Computed values

Q: What does r2SCAN ΔSCF give for a Zn atom (neighbours O at 2.01, 2.04, 2.10 and 2.10 Å; H at 1.84 and 2.00 Å; nearest metal In at 2.97 Å; 1.84 Å from the defect) at an O vacancy holding two H (charge 0; as two H on metals; the missing O was bonded to 2 In, 1 Ga and 1 Zn; nearest metals Zn at 2.0 Å, Ga at 2.4 Å, In at 2.5 Å, In at 2.5 Å and Ga at 3.3 Å) in InGaZnO₄ (amorphous, low density, 4.75 g/cm³) (remark: not checked against measurements; a learned potential made the glass)?
A: The ΔBE(Zn 2p) relative to the Zn mean in the defect-free film is -0.17 eV.